Calculated properties

MACE-MPA-0 (machine-learned potential) gives trigonal LaSc2NS2 (space group P-3m1, trigonal) (remark: without LO-TO splitting) a maximum zone-center phonon frequency (no LO-TO splitting) of 372 cm-1.
r²SCAN+D3(BJ) gives monoclinic SrBi2O4 (space group C2/m, monoclinic) (remark: without LO-TO splitting) a maximum zone-center phonon frequency (no LO-TO splitting) of 680 cm-1.